Q: What does rev-vdW-DF2 give for AlMe2Cl adsorbed on bare NiSi(010), in the setting Pnma, whose b is the shortest axis (coverage 0.89 per nm², intact) (remark: not checked against measurements; may include a relaxation of the slab itself; the thin slab distorts; counts from the monomer, though the vapour can be largely dimers; the surface is metastable, as it has a lower form; at best metastable, as a reacted form is lower in r2SCAN+rVV10)?
A: The E_ads (negative for stable adsorption) is -1.60 eV.

Task: estimate the BEEF-vdW on rescaled rev-vdW-DF2 geometries result for Ga-doped stepped Ir(211) (one dopant atom on the Ir site 4.6 Å below the surface) (remark: the same calculation in rev-vdW-DF2 missed its lab check on pure metals).
Answer: E_form(Ga_Ir) with respect to GaH3(g) − 3/2 H2(g) and solid Ir -1.55 eV

Q: What does ωB97X-D3(BJ) give for gaseous ReCl3⁻ (sextet, anion of: rhenium trichloride) (remark: a ground state's spin is unsure; the ion may have a lower form)?
A: The net Hirshfeld charge on the Re atom is 0.18 e, the min. signed Hirshfeld charge on one Cl atom is -0.44 e, the maximum Hirshfeld partial charge among the Cl atoms is -0.37 e, the Hirshfeld spin population ρ_spin(Re) is 4.35, the min. Hirshfeld spin on one Cl atom is 0.20 and the highest Hirshfeld-partitioned spin population at a single Cl center is 0.25.

Task: estimate the ωB97M-V//ωB97X-D3(BJ) result for gas-phase ligand exchange between MoOF4 and SiH(CH3)3 to form MoH(O)F3 and SiF(CH3)3.
Answer: transmission coefficient κ (Eckart tunneling, highest TS, 100 °C) 1, transmission coefficient κ (Eckart tunneling, highest TS, 200 °C) 1, transmission coefficient κ (Eckart tunneling, highest TS, 300 °C) 1 and transmission coefficient κ (Eckart tunneling, highest TS, 400 °C) 1

Q: What does r2SCAN+rVV10//rev-vdW-DF2 give for Ti(cyclo[CCHCHCHCH])(N(CH3)2)3 adsorbed on Si-terminated TiSi(210) (axes b < c < a) (remark: the same calculation in rev-vdW-DF2 missed its lab check)?
A: The ΔE_form (ref. Ti(s), CH4(g), NH3(g), H2(g)) is 8.57 eV.

Q: What does HSE06 (partly with r2SCAN force constants) + T-matrix and Boltzmann transport give for Cd_Si in 4H-SiC (4H polytype, Si(h) site, q = -2, no phonon-carrier scattering, defect concentration 1×10²⁰ cm⁻³, T = 300 K, RTA) (remark: the same calculation in r2SCAN missed its lab check on dopants that give free carriers; the defect's scattering is probably a little low; from a small supercell, whose images affect the defect strongly)?
A: The frequency at which the cumulative κL reaches 50% of its total is 2.6 THz and the phonon mean free path at 50% cumulative thermal conductivity is 1000 nm.

Q: What does HSE06 give for S_O in bixbyite In2O3 (charge +1, spin 1/2, about C1 symmetry, nucleus: O with 4 In at 2.23 to 2.34 Å and 1 S at 2.38 Å, 2.38 Å from the atom with the most spin) (remark: this charge is never the stable one)?
A: The spin-up minus spin-down p occupation in the atom's PAW sphere is 0.350 electrons.

Q: What does ωB97M-V//ωB97X-D3(BJ) give for the gas-phase dissociation Mo(NtBu)2(OH)⁻ → Mo(NtBu)2 + OH⁻ (remark: not checked against measurements; a ground state's spin is unsure)?
A: The energy of dissociation at 0 K is 4.55 eV.

Q: What does ωB97M-V//ωB97X-D3(BJ) give for gaseous AsH(NHMe)2 (name: bis(methylamino)arsine)?
A: The proportion of N 2p character in the vertically ionised molecular orbital is 83 %, the proportion of H 1s character in the vertically ionised molecular orbital is 11 % and the r_rms (ionized orbital, vertical ionization) is 2.0 angstrom.

Task: estimate the r2SCAN+rVV10 result for a gain peak (mostly the O-H stretch of weakly hydrogen-bonded OH bonded to three Mg) in the infrared difference spectrum (after less before, reacting groups only, field normal to the surface, 20 cm-1 line width) of the step O-H* + SiMe3(NMe2) → O-SiMe3* + HNMe2 on hydroxylated MgO(111), with 13.1 bridging OH per nm² (slab model with a cell area of 0.9 nm²) (remark: not checked against measurements; the product may have lower forms).
Answer: IR intensity gained per cell (single-line equivalent at equal height) 79 km/mol

Q: What does r2SCAN+rVV10 give for Gd,Nb-codoped polar orthorhombic HfO2 (Pca2₁) with 12.5% Gd and 12.5% Nb on the cation sites (stress-free, one Hf24Gd4Nb4O64 SQS, homogeneous ferroelectric reversal, oxygen shifting across the cation planes via the Pbcm phase)?
A: The mean displacement of the anion sublattice relative to the cation sublattice is 0.698 angstrom and the average dynamical charge per anion along the switching path is -2.03 e.

Q: What does optB88-vdW//rev-vdW-DF2 give for CH3CHCH(a) → CH3CCH(a) + H(a) on TiN(100)-N/Ti (remark: the same calculation in rev-vdW-DF2 missed its lab check)?
A: The intrinsic activation energy of the surface step, from the adsorbed reactant is 1.71 eV.

Q: What does r2SCAN+rVV10 give for a surface Hf atom (bonded to 6 O, and to C of the adsorbate; 0.8 Å below the adsorbate-free surface's top heavy atom) beside intact adsorbed GaMe3 on bare monoclinic HfO2(-111) (coverage 0.76 per nm²)?
A: The length of the shortest hafnium–oxygen bond is 2.05 angstrom, the longest Hf–O bond length is 2.25 angstrom and the surface–adsorbate Hf–C bond length is 2.63 angstrom.

Q: What does ωB97M-V/SMD//B3LYP-D4 give for the aqueous GeCl2(OH)-OGeH3 + H2O2 reaction (Ge–O cleaved, etchant O–O bond preserved, GeO2 cluster model) (associative attack at 1 molar etchant, with 3 more water molecules included explicitly) (remark: this method missed its lab check)?
A: The contribution of the gas-phase electronic energy to Δ‡G at T = 25 °C is -59.8 kJ/mol, the continuum solvation component of the Gibbs free energy barrier at 25 °C is 51.4 kJ/mol, the zero-point energy contribution to the Gibbs free energy of activation at 25 °C is 6.6 kJ/mol, the thermal correction to ΔH‡ at 25 °C (ZPE not included) is -2.0 kJ/mol and the entropic contribution (−TΔS‡) to the Gibbs free energy of activation at 25 °C is 59.0 kJ/mol.

Task: estimate the RPBE ΔSCF on r2SCAN+rVV10 geometries result for a Cl atom (bonded to Mo, and to Al of the surface; Cl-Mo 2.68 Å, Cl-surface Al 2.25 Å) of intact adsorbed MoOCl4 on clean NiAl(110) (adsorption density 1.08 nm⁻²) (remark: not checked against measurements; may be in another magnetic state; at best metastable, as a reacted form is lower).
Answer: Cl 2p3/2 binding energy shift relative to Cl bonded to Mo in gas-phase MoOCl4 (work function of the adsorbate-free surface added) -2.73 eV

Task: estimate the r2SCAN+rVV10//rev-vdW-DF2 result for the reaction AlH* → Al* + H* on Al-terminated θ-CuAl2(001) (remark: the same calculation in rev-vdW-DF2 missed its lab check).
Answer: intrinsic activation energy of the surface step, from the adsorbed reactant 0.55 eV

Q: What does r2SCAN+rVV10 give for butylphosphonic acid adsorbed on AlN(0001) with 3/4 ML NH2 and 1/4 ML NH3 on the top-layer Al atoms (1.00 nm² periodic slab model) (remark: the polar slab has an unscreened field)?
A: The change in the cell's dipole moment on adsorption (positive if its positive end points outward) is -0.32 e Å, the zero-point energy correction to the adsorption energy is 0.08 eV and the harmonic ΔS of adsorption at 250 °C and 1 bar is -229 J/(mol K).

Task: estimate the ωB97M-V//ωB97X-D3(BJ) result for the gas-phase dissociation GaBr3(OMe2)⁻ (in loosely held pieces) → GaBr2(OMe2)⁻ (as loosely held pieces) + Br (remark: not checked against measurements).
Answer: energy of dissociation at 0 K 2.29 eV

Task: estimate the ωB97M-V//ωB97X-D3(BJ) result for the ZrCl2 + F⁺ + 2e⁻ channel in the electron ionization of gas-phase ZrFCl2 (remark: not checked against measurements).
Answer: 0 K thermochemical threshold energy 24.26 eV

Task: estimate the HSE06 on r2SCAN geometries result for an O atom (bonded to 1 In and 3 Zn; 3.28 Å from the defect) at an O vacancy (charge 0; the missing O was bonded to 2 In and 2 Zn; nearest metals Zn at 1.6 Å, In at 2.0 Å, Zn at 2.2 Å, In at 2.6 Å and Zn at 2.7 Å) in amorphous In-Zn oxide (In:Zn = 1:3) (remark: such values missed their lab check; a learned potential made the glass; it may ionize in a larger cell; the sign means little, as η is near 1).
Answer: ¹⁷O QCC (C_Q) -2.51 MHz

Task: estimate the optB88-vdW//rev-vdW-DF2 result for the reaction RuH(PF2)* → RuH* + PF2* on Ru(0001) (remark: the same calculation in rev-vdW-DF2 missed its lab check).
Answer: intrinsic activation energy of the surface step, from the adsorbed reactant 0.47 eV

Q: What does a mean-field microkinetic model on rev-vdW-DF2 (worse than guessing on published processes) give for thermal ALD of NiSi2 on Si-terminated NiSi2(111) from Ni(CO)4, then SiH2I2 (doses: 10 Pa for 2 s then 100 Pa for 10 s, with 5 s purges) (remark: this model missed its lab check; growth from the precursor alone may be false; the model has no sink for the precursor's carbon, so any that stays limits growth; saturation is unsure, as dense layers rebuild the surface; unlimited, CVD-like growth from an endless supply of gas)?
A: The net Ni loading per cycle at T = 300 °C is 1.5 atoms/nm², the net Si loading per cycle at T = 300 °C is 2.9 atoms/nm², the net Ni loading per cycle at T = 400 °C is 2.2 atoms/nm² and the net Si loading per cycle at T = 400 °C is 4.5 atoms/nm².

Task: estimate the RPBE//rev-vdW-DF2 result for CO2 dissociation to CO + O on Mo(110) with 10.7 preadsorbed CO per nm² (periodic surface cell of 1.12 square nanometres) (remark: any barrier to entering the layer is left out; the saddle is mainly another motion than the bond's breaking).
Answer: transition-state level on the energy profile, with the gas-phase reactant as zero 1.87 eV

Q: What does HSE06 give for wz-AlN:Ga,La with 8.33% Ga and 8.33% La as percentages of all cation sites (σ = 0, single SQS configuration, Al40Ga4La4N48) (remark: this method missed its lab check)?
A: The calculated band gap (counting any defect levels) is 3.73 eV.

Q: What does LAK give for L12 MgAg3 (space group Pm-3m) (r2SCAN structure)?
A: The resistivity–mean free path product, constant-λ approximation is 8.62 ×10⁻¹⁶ Ω m².

Task: estimate the transition-state theory on r2SCAN+rVV10 result for the reaction HfCl4 → HfCl3* + Cl* at a full inhibitor layer of bis(dimethylamino)dimethylsilane (bound by SiMe2(NMe2)2 + H* → SiC4H12N* + C2H7N; 1.9 per nm²), less one molecule per cell, on OH-terminated disordered RuO2 layer on Ru(0001) at 3.8 OH/nm², modelling native ruthenium oxide (10 Pa gas pressure, 1.57 nm² cell) (remark: not checked against measurements; one patch of a glass that a learned potential made; with estimated vibrations).
Answer: common logarithm of the net per-site reaction rate in s⁻¹ at 150 °C, competition from other reactions ignored 4.2, common logarithm of the net per-site reaction rate in s⁻¹ at 250 °C, competition from other reactions ignored 4.1 and common logarithm of the net per-site reaction rate in s⁻¹ at 350 °C, competition from other reactions ignored 4.1

Task: estimate the HSE06 on r2SCAN+rVV10 geometries result for Pca21-phase Hf0.5Zr0.5O2 doped with 6.25% Y and 6.25% Gd (cation-site basis) and containing 3.12% compensating O vacancies (O-site basis) (stress-free, one Hf14Zr14Y2Gd2O62 SQS, homogeneous ferroelectric reversal, oxygen shifting across the cation planes via the Pbcm phase) (remark: not checked against measurements).
Answer: energy barrier for polarization reversal 191.9 meV per formula unit

Q: What does r2SCAN ΔSCF give for an In atom (with a share of the trapped electrons; neighbours O at 2.06, 2.10, 2.24 and 2.60 Å; nearest metal In at 2.78 Å; 4.71 Å from the defect) at interstitial H (charge -1; as a hydroxyl; nearest metals Zn at 2.3 Å, Zn at 2.6 Å, In at 2.9 Å, In at 3.0 Å and In at 3.3 Å) in low-density amorphous InGaZnO4 (5.24 g/cm³) (remark: not checked against measurements; a learned potential made the glass; metals trap two of the electrons, and in HSE06 such forms are almost never as stable as charge +1; without the cell's charged background, about 0.2 eV higher per unit of positive charge)?
A: The ΔEB(In 3d) with respect to the pristine-film In average is 0.34 eV.

Task: estimate the rev-vdW-DF2 result for the band of the scissor of SiH2 bonded to two Si (one mode per cell) at the reacting site before the step Si2H5* → SiH* + SiH4(g) (at two bonded surface atoms (Si-Si2H5 and Si-H)) on otherwise H-saturated Si(110) surface (slab model with a cell area of 1.3 nm²) (remark: not checked against measurements).
Answer: IIR per cell (E ⊥ surface) 5.7 km/mol

Task: estimate the r²SCAN result for a nearest-neighbor Ti_Hf–H_i pair in ordered Hf0.5Zr0.5O2 (space group Pc) (ordered alloy, lowest-energy configuration for each charge state) (remark: the supercell may bias an open shell's anisotropy; not checked against measurements).
Answer: slope of the defect formation energy versus biaxial strain in the (001) plane (tensile positive) for charge state 0 27 meV/% and formation energy change per unit tensile strain under [100] uniaxial stress, defect charge 0 9 meV/%

Task: estimate the r²SCAN result for an In atom (bonded to 5 O; 3.58 Å from the defect) at an O vacancy holding two H (charge 0; as two H on metals; the missing O was bonded to 2 In, 1 Ga and 1 Zn; nearest metals Zn at 1.9 Å, Ga at 2.1 Å, In at 2.5 Å, In at 3.1 Å and In at 3.6 Å) in amorphous In-Ga-Zn oxide (In:Ga:Zn = 3:2:1) (remark: not checked against measurements; a learned potential made the glass; with the core hole its sign may differ).
Answer: In 1s binding energy shift in the initial-state approximation, relative to the In mean in the pristine film 0.08 eV and In 1s binding energy shift in the initial-state approximation, relative to the same atom without the defect -0.03 eV

Task: estimate the LAK on r2SCAN geometries result for a Ga atom (bonded to 4 O; 3.52 Å from the defect) at an O vacancy holding one H (charge +1; as H on metal; the missing O was bonded to 3 Ga; nearest metals Ga at 1.8 Å, Ga at 2.0 Å, Ga at 2.3 Å, Zn at 3.2 Å and Ga at 3.3 Å) in amorphous Ga-Zn oxide (Ga:Zn = 2:1) (remark: such values missed their lab check; a learned potential made the glass).
Answer: ⁷¹Ga C_Q 19.9 MHz